Computed values

| Formula | Symmetry | System | Method | Remark | Result |
|---|---|---|---|---|---|
| LiBiO2 | P6_3/mmc | - | TASK | - | hole conductivity effective mass (directional harmonic mean) 1.647 m₀ |
| C5H12N2S | P2_1/c | at a pressure of 2 GPa | MACE-MPA-0+D3(BJ) (machine-learned potential) | without LO-TO splitting | maximum zone-center phonon frequency (no LO-TO splitting) 3192 cm^-1 |